{"compound": "unsupported (100) nanosheet comprising 6 cationic layers of orthorhombic Pca21-Hf0.5Zr0.5O2", "system": "polar axis c, Hf and Zr in alternate planes, 1×2 cell, bare, doped with 2 Lu for Hf and 1 O vacancy per 51 Å² cell, dopants in the middle layers", "method": "r2SCAN on r2SCAN+rVV10 geometries", "remark": "not checked against measurements; includes a rearrangement of a face", "energy of solution of Lu from cubic bixbyite Lu2O3, releasing monoclinic HfO2 [eV per Lu]": 0.530}
{"compound": "substrate-free HfO2 film 6 cation layers thick, cut parallel to the (-111) plane of the monoclinic P21/c crystal", "system": "bare, doped with 2 Lu for Hf and 1 O vacancy per 44 Å² cell, dopants in the second cation layer", "method": "r2SCAN+rVV10", "remark": "not checked against measurements; includes a move of the O vacancy to the surface", "energy of solution of Lu from cubic bixbyite Lu2O3, releasing monoclinic HfO2 [eV per Lu]": 0.232, "change in vacuum-level offset upon doping (face nearer the dopants minus far face) [eV]": -0.80}